DFT results

With GW (G₀W₀@r2SCAN), we obtain for InHI (Immm) a calculated smallest direct gap of 2.804 eV.
Calculations on orthorhombic CdPb3S2Se2 (Pmm2) (using the MgPb3S2Se2 cell parameters) with HISS yield a calculated band gap of 0.54 eV.